DFT results

We ran WC on CuCo (Pm-3m, cubic) (at 10 GPa) and found that its density of states within about 0.2 eV of the Fermi level is 0.813 states/eV per atom, its mean Fermi velocity is 3.404 10⁵ m/s, its spin polarisation near the Fermi level is -69.19 % and its largest spin moment on one atom is 1.409 μB.